Calculated properties

DFT-r2SCAN predicts that CaYPd2Ga2 (P-3m1) has a colour parameter L* of 82, a color coordinate a* of -2, a CIELAB yellow-blue coordinate b* of 13 and a CIELAB chroma C* of 13. DFT-r2SCAN gives Sr₃Hf₂ZrAs₆ (strontium hafnium zirconium arsenide) (No. 12) a colour parameter L* of 70, a color coordinate a* of -1, a CIELAB yellow-blue coordinate b* of 18 and a CIELAB chroma C* of 18. r2SCAN+rVV10 gives SrLa5P6 (C2/m) a colour parameter L* of 59, a color coordinate a* of 0.00, a CIELAB yellow-blue coordinate b* of 1 and a CIELAB chroma C* of 2. DFT-r2SCAN predicts that intermetallic NaAu₂Ga₄ (No. 62) has a colour parameter L* of 84, a color coordinate a* of 2, a CIELAB yellow-blue coordinate b* of 1 and a CIELAB chroma C* of 2. DFT-r2SCAN gives CuSbSe (Pnma) a colour parameter L* of 70, a color coordinate a* of 1, a CIELAB yellow-blue coordinate b* of -3 and a CIELAB chroma C* of 3. r2SCAN+rVV10 predicts that Zr₂As₅ (zirconium arsenide) (No. 63) has a colour parameter L* of 78, a color coordinate a* of 0.00, a CIELAB yellow-blue coordinate b* of 2 and a CIELAB chroma C* of 2. r2SCAN+rVV10 gives Sn3SeS2 (C2/c) a colour parameter L* of 81, a color coordinate a* of 0.00, a CIELAB yellow-blue coordinate b* of -4 and a CIELAB chroma C* of 4. DFT-r2SCAN predicts that LaPdAu4 (P-6m2) has a colour parameter L* of 77, a color coordinate a* of 1, a CIELAB yellow-blue coordinate b* of 2 and a CIELAB chroma C* of 2. DFT-r2SCAN gives intermetallic Pd₃Pt₂In₄ (No. 12) a colour parameter L* of 75, a color coordinate a* of 5, a CIELAB yellow-blue coordinate b* of 5 and a CIELAB chroma C* of 7. DFT-r2SCAN gives intermetallic LaRh₂Zn₄ (No. 136) a colour parameter L* of 81, a color coordinate a* of -2, a CIELAB yellow-blue coordinate b* of 3 and a CIELAB chroma C* of 3. DFT-r2SCAN gives Ti2Ta3B6 (Cmmm) a colour parameter L* of 77, a color coordinate a* of 2, a CIELAB yellow-blue coordinate b* of 3 and a CIELAB chroma C* of 3. DFT-r2SCAN gives Cu₆Au₂Ge (copper gold germanide) (No. 10) a colour parameter L* of 86, a color coordinate a* of 0.00, a CIELAB yellow-blue coordinate b* of 7 and a CIELAB chroma C* of 7. DFT-r2SCAN gives intermetallic YAg₂Ga (No. 194) a colour parameter L* of 73, a color coordinate a* of -2, a CIELAB yellow-blue coordinate b* of -2 and a CIELAB chroma C* of 3. DFT-r2SCAN predicts that intermetallic Sr₂Pd₄AgGa₃ (No. 115) has a colour parameter L* of 83, a color coordinate a* of 1, a CIELAB yellow-blue coordinate b* of 13 and a CIELAB chroma C* of 13. r2SCAN+rVV10 gives La₄RhPtTe₂ (lanthanum rhodium platinum telluride) (No. 10) a colour parameter L* of 64, a color coordinate a* of -4, a CIELAB yellow-blue coordinate b* of -9 and a CIELAB chroma C* of 10. r2SCAN+rVV10 predicts that RbCuScSe3 (P21/m) has a colour parameter L* of 49, a color coordinate a* of -3, a CIELAB yellow-blue coordinate b* of -12 and a CIELAB chroma C* of 12.